monoclinic InSbS (C2/m, No. 12), oxygen incorporated on the sulfur sublattice, 1 in 12
functional: HSE06+D3(BJ)
theoretical widest gap near the Fermi level: 1.364 eV
theoretical gap between filled and empty levels: 1.364 eV

trigonal Cr2NbMoN4 (P3m1, No. 156)
functional: r²SCAN
lattice constant a: 2.798 Å
lattice constant c: 10.88 Å

monoclinic MgCd4HgS6 (Cm, No. 8), neutral vacant sulfur site (site 6 of 6), 36-atom cell
functional: mBEEF
theoretical widest gap near the Fermi level: 1.899 eV
theoretical gap between filled and empty levels: 1.899 eV

Y8Sb3Te4 (C2/m), Se substituting for Te (site 3 of 3), 1 in 8
functional: SCAN+rVV10
remark: doubtful: it includes the strain energy of another functional's geometry
substitution energy: -1.04 eV

Sc2In2GaN5 (R-3m), neutral Sc vacancy, 30-atom cell
functional: GGA-PBEsol
remark: doubtful: the moment doesn't fit the electron count, so bands are partly filled on this k-mesh
theoretical widest gap near the Fermi level: 1.740 eV
theoretical gap between filled and empty levels: 0.000 eV

monoclinic HfSn3S5Se3 (Pm, No. 6), 2D sheet, 1 layer
functional: rVV10
ionization energy: 6.12 eV

YPtSn (P-62m), (10-10) surface, 6.4 Å film
functional: HSE
remark: doubtful: it includes the strain energy of another functional's geometry
surface energy: 1.39 J/m2

rutile GeO2, (100) surface plane, 11.1 Å film
functional: HSE06@PBE
theoretical smallest direct gap: 3.911 eV
experiment: bulk GeO2 (rutile, P42/mnm): band gap 4.68 eV

tetragonal Sc2TiSnN (P4/mmm, No. 123), lanthanum incorporated on the scandium sublattice, 1 in 12
functional: GGA-PBEsol
density of states within about 0.4 eV of the Fermi level: 0.813 states/eV per atom

tetragonal Mg4ScSe5 (I4/mmm, No. 139), cadmium incorporated on the magnesium sublattice (site 2 of 2), 1 in 20
functional: GGA-PBEsol
density of states within about 0.4 eV of the Fermi level: 0.233 states/eV per atom

B8 AlAs, nickel incorporated on the aluminum sublattice, 1 in 18
functional: HSE
density of states within about 0.4 eV of the Fermi level: 0.177 states/eV per atom

cubic HfMnIrRh (F-43m, No. 216), (110) surface plane, 8.9 Å film
functional: DFT-LDA
work function: 4.40 eV